Computed values

crystal  system  method  γ_avg [J m-2]  average isotropic surface stress (positive = tensile) [N/m]
tulameenite (FePt₂Cu)  (100) facet, outermost layer PtCu, subsurface FePt and, on the other side, outermost layer FePt, subsurface PtCu  DFT-r2SCAN  2.15  2.5